SrPb2O2Cl2 (C2/m) | r²SCAN+rVV10 | cell parameter a 13.25 angstrom | unit-cell parameter b 3.880 angstrom | lattice parameter c 8.110 angstrom | calculated density 6.021 g cm⁻³ | avg. NN distance rNN 2.462 angstrom | ∠(a, c) of the conventional cell 126.9 degrees
chalcopyrite-type ZnSiP2, under uniaxial strain of -0.8% in the [100] direction | PBEsol | E_strain 0.400 meV per atom | uniaxial stress (tension positive) -0.809 GPa